First-principles data

Within SG4, a vanadium dopant on a W site in hR24-tungsten triboride (space group R-3m) (25% V-doped) is found to have a density of states within about 0.4 eV of the Fermi level of 0.112 states/eV per atom.